{"formula": "Sr3Mg3In8", "sg": "Immm", "xc": "DFT-r2SCAN", "ε2^inter(0.5 eV)": 49, "ε2^inter(0.75 eV)": 34, "ε2^inter(1 eV)": 33, "ε2^inter(1.25 eV)": 38, "ε2^inter(1.5 eV)": 31, "ε2^inter(2 eV)": 29}
{"formula": "Ga₂Al₂Sn", "sg": "P4/mbm, #127", "xc": "DFT-r2SCAN", "ε2^inter(3 eV)": 6.5, "ε2^inter(5 eV)": 1.3}
{"formula": "NiPd₂Se₄", "sg": "C2/m, #12", "xc": "DFT-r2SCAN", "ε2^inter(3 eV)": 7.6, "ε2^inter(5 eV)": 4.0}
{"formula": "NbFeP", "sg": "Pnma, #62", "xc": "DFT-r2SCAN", "ε2^inter(3 eV)": 19, "ε2^inter(5 eV)": 11}
{"formula": "Mg₂CoAuN", "sg": "P4/mmm, #123", "xc": "DFT-r2SCAN", "ε2^inter(3 eV)": 11, "ε2^inter(5 eV)": 4.5}
{"formula": "CaPdAs", "sg": "I41md", "xc": "DFT-r2SCAN", "ε2^inter(3 eV)": 8.5, "ε2^inter(5 eV)": 6.3}
{"formula": "PtAgZn6", "sg": "P-6m2", "xc": "DFT-r2SCAN", "ε2^inter(0.5 eV)": 106, "ε2^inter(0.75 eV)": 36, "ε2^inter(1 eV)": 18, "ε2^inter(1.25 eV)": 11, "ε2^inter(1.5 eV)": 8.3, "ε2^inter(2 eV)": 5.1}
{"formula": "pyrite-type RhSe₂", "sg": "Pa3̄, #205", "xc": "DFT-r2SCAN", "ε2^inter(0.5 eV)": 27, "ε2^inter(0.75 eV)": 26, "ε2^inter(1 eV)": 18, "ε2^inter(1.25 eV)": 12, "ε2^inter(1.5 eV)": 7.0, "ε2^inter(2 eV)": 6.6}
{"formula": "La₂HfIr₄Ge₃", "sg": "P4̄m2, #115", "xc": "DFT-r2SCAN", "ε2^inter(3 eV)": 15, "ε2^inter(5 eV)": 11}
{"formula": "Sc₂Ir₃In", "sg": "P3̄m1, #164", "xc": "DFT-r2SCAN", "ε2^inter(0.5 eV)": 84, "ε2^inter(0.75 eV)": 70, "ε2^inter(1 eV)": 59, "ε2^inter(1.25 eV)": 45, "ε2^inter(1.5 eV)": 34, "ε2^inter(2 eV)": 17}
{"formula": "CaLaAgGe", "sg": "F4̄3m, #216", "xc": "DFT-r2SCAN", "ε2^inter(0.5 eV)": 35, "ε2^inter(0.75 eV)": 18, "ε2^inter(1 eV)": 14, "ε2^inter(1.25 eV)": 15, "ε2^inter(1.5 eV)": 22, "ε2^inter(2 eV)": 16}
{"formula": "RhBiSb", "sg": "P2₁/c, #14", "xc": "DFT-r2SCAN", "ε2^inter(0.5 eV)": 16, "ε2^inter(0.75 eV)": 30, "ε2^inter(1 eV)": 30, "ε2^inter(1.25 eV)": 28, "ε2^inter(1.5 eV)": 24, "ε2^inter(2 eV)": 26}
{"formula": "Hf₆RuAl₂", "sg": "P6̄2m, #189", "xc": "DFT-r2SCAN", "ε2^inter(3 eV)": 17, "ε2^inter(5 eV)": 9.8}
{"formula": "Ni2CuSn", "sg": "Fm-3m", "xc": "DFT-r2SCAN", "ε2^inter(3 eV)": 9.5, "ε2^inter(5 eV)": 7.4}
{"formula": "Zr₄Ru₇As₆", "sg": "Im3̄m, #229", "xc": "DFT-r2SCAN", "ε2^inter(0.5 eV)": 16, "ε2^inter(0.75 eV)": 17, "ε2^inter(1 eV)": 19, "ε2^inter(1.25 eV)": 33, "ε2^inter(1.5 eV)": 25, "ε2^inter(2 eV)": 17}
{"formula": "VRh₂Ir₈", "sg": "C2/m, #12", "xc": "DFT-r2SCAN", "ε2^inter(0.5 eV)": 231, "ε2^inter(0.75 eV)": 134, "ε2^inter(1 eV)": 87, "ε2^inter(1.25 eV)": 66, "ε2^inter(1.5 eV)": 54, "ε2^inter(2 eV)": 39}